Calculated properties

When the (101) Rb₂TeCl₂Br₄ surface in I4/m (slab thickness = 18.3 Å) is calculated with DFT (PBEsol), the electron affinity is 3.87 eV. We ran HISS on Ni substituting for Pd in BaPdAg2Ga4 in R-3m (1 in 4) and found that its density of states within about 0.4 eV of the Fermi level is 0.325 states/eV per atom.